First-principles data

Sc2InAlN4 in C2/m, +1.5% shear strain between [100] and [010] by DFT-PBE → directionally averaged hole effective mass (harmonic mean) 0.804 mₑ, energy difference ΔE with respect to the unstrained lattice 0.626 meV per atom, shearing stress 1.196 GPa
rock-salt AgBr in Fm-3m, under biaxial strain of -1% in the (111) plane by WC (remark: doubtful) → directionally averaged hole effective mass (harmonic mean) 0.487 mₑ; vs lab value: unstrained AgBr (Fm-3m): hole mass 1.71 m_e (single crystal, polaron mass; one of two values from band anisotropy, cyclotron resonance)
AlGaP2 in P-4m2, -3% biaxial strain in the (001) plane by WC → directionally averaged hole effective mass (harmonic mean) 0.282 mₑ, energy difference ΔE with respect to the unstrained lattice 16.39 meV per atom, average of the two in-plane principal stresses (tension taken as positive) -4.364 GPa
Al3GaO8Zn2 in Cm, under biaxial strain of -3% in the (010) plane by PBE+D4 (remark: doubtful) → directionally averaged hole effective mass (harmonic mean) 1.545 mₑ
Al2BiO6Sc in I-42m, at a pressure of 8 GPa by DFT (LDA) → directionally averaged hole effective mass (harmonic mean) 0.871 mₑ
Ge3Si5 in C2/c by PW91 → directionally averaged hole effective mass (harmonic mean) 0.162 mₑ
In2N5Sc3 in I4/mmm, under biaxial strain of +1.5% in the (110) plane by DFT-PBEsol (remark: doubtful: the gap is so narrow that the bands may be inverted) → directionally averaged hole effective mass (harmonic mean) 0.387 mₑ
antifluorite Rb2Se by DFT (LDA) (remark: doubtful) → directionally averaged hole effective mass (harmonic mean) 2.246 mₑ
Cs2NaAlF6 in Fm-3m by DFT-r2SCAN (remark: doubtful) → directionally averaged hole effective mass (harmonic mean) 4.896 mₑ
MgO3Ti in R-3, same cell size and shape as CdTiO3 by DFT-r2SCAN (remark: doubtful) → directionally averaged hole effective mass (harmonic mean) 2.562 mₑ
Pt4S7Se, free-standing 2D crystal, +2% in-plane biaxial strain by GFN1-xTB (tight binding) → directionally averaged hole effective mass (harmonic mean) 1.642 mₑ, energy difference ΔE with respect to the unstrained lattice 7.128 meV per atom, mean normal membrane stress (tension positive) 1.469 N/m
CsO in Immm, +1% axial strain in the [001] direction by WC → directionally averaged hole effective mass (harmonic mean) 1.526 mₑ
GaIn3S2Se2 in P3m1, under biaxial strain of -1.5% in the (0001) plane by DFT (LDA) → directionally averaged hole effective mass (harmonic mean) 0.287 mₑ, energy difference ΔE with respect to the unstrained lattice 3.519 meV per atom, average of the two in-plane principal stresses (tension taken as positive) -1.510 GPa
As4B2Ba3 in P2_12_12_1, at a pressure of 4 GPa by DFT-PBEsol → directionally averaged hole effective mass (harmonic mean) 1.683 mₑ
O3TeTl2 in C2/m by DFT-PBEsol → directionally averaged hole effective mass (harmonic mean) 0.993 mₑ
Al3AsPSb in Cm by DFT-PBE (remark: doubtful) → directionally averaged hole effective mass (harmonic mean) 0.417 mₑ
Cl4PbSn in P2/m by DFT (LDA) → directionally averaged hole effective mass (harmonic mean) 1.131 mₑ
CO8Si3 in C2/m by DFT-r2SCAN → directionally averaged hole effective mass (harmonic mean) 1.579 mₑ
Ca2SrP2O8 in R-3m, +2.4% uniaxial strain along [0001] by vdW-DF-cx → directionally averaged hole effective mass (harmonic mean) 1.987 mₑ
quartz-type AsGaO4, uniaxial ε_[11-20] = -2.4%, ε_⊥ = 0 by DFT-PBEsol (remark: doubtful) → directionally averaged hole effective mass (harmonic mean) 5.491 mₑ
BiLi2NbO6 in R-3 by DFT-PBE → directionally averaged hole effective mass (harmonic mean) 2.269 mₑ
AlGa2O6Sc in R3, +1.2% axial strain in the [0001] direction by DFT-PBE → directionally averaged hole effective mass (harmonic mean) 2.188 mₑ
thenardite-type Ag2O4S, under biaxial strain of -3% in the (100) plane by DFT-PBEsol (remark: doubtful) → directionally averaged hole effective mass (harmonic mean) 1.247 mₑ
Al2InO6Sc in R3, (0001) biaxial strain, ε_∥ = -3%, ε_⊥ = 0 by DFT-PBE (remark: doubtful) → directionally averaged hole effective mass (harmonic mean) 1.826 mₑ